Calculated properties

- Li₄O₅W (space group I4, #79): r2SCAN+U high-frequency dielectric constant 3.81, frequency of the lowest Γ-point optical mode 174 cm-1, highest zone-centre vibrational frequency including the LO shift 861 cm-1, lowest IR-active phonon frequency 174 cm-1, birefringence in the static limit 0.92